Computed values

## Ru (P63/mmc), W-H pair (W on Ru's site and interstitial H), 96-site supercell, 3.32 Å apart, sharing 3 host neighbours, H beside 6 Ru
r2SCAN results
nearest H–Ru separation: 1.93 angstrom